Calculated properties

AuMoV2 (#129)
functional: HSE06
calculated band gap: 0.00 eV